Computed values

HSE06 run on FeCoSi, thin film exposing the (010) face, roughly 7 angstroms thick (remark: doubtful) finished: work function = 4.46 eV
WC run on (010)-oriented Ba3Ga2Ge2 surface in Immm, 7.5 Å thick film finished: work function = 2.03 eV
SOGGA run on Sc2ZnGa in P4/mmm, substitutional Li impurity at the Ga site, site fraction 1/8 (remark: doubtful: it includes the strain energy of another functional's geometry) finished: substitution energy = 1.50 eV
r2SCAN run on In3Ga3N4As2 in P3m1, neutral As-on-Ga antisite defect (site 2 of 3), calculated in a cell of 36 atoms finished: mean outward relaxation of the nearest neighbours around the defect = 0.257 Å, largest displacement magnitude among host-lattice atoms = 0.265 Å
r2SCAN run on (110)-oriented Rh2NiGe surface in Fm-3m, 4.2 Å thick film finished: net magnetic moment μ = 0.53 Bohr magnetons per atom
PET-OMat-S (machine-learned potential) run on BiTeSeCl4 in P-1 (remark: doubtful: it includes the strain energy of another functional's geometry) finished: formation energy from the elements = -0.82 eV atom⁻¹
HSE06 run on Mg2Cd4S3Se3 in P3m1, Te substituting for Se (next to 4 Cd), 1 in 12 finished: calculated largest spacing between adjacent energy levels near the Fermi level = 1.812 eV, calculated gap between the highest occupied and lowest unoccupied levels = 1.812 eV
r2SCAN run on Lu2Ge2O7 (lutetium digermanate) in C2/m, substitutional N impurity at the O site (site 3 of 3), site fraction 1/21 (remark: doubtful) finished: calculated largest spacing between adjacent energy levels near the Fermi level = 2.086 eV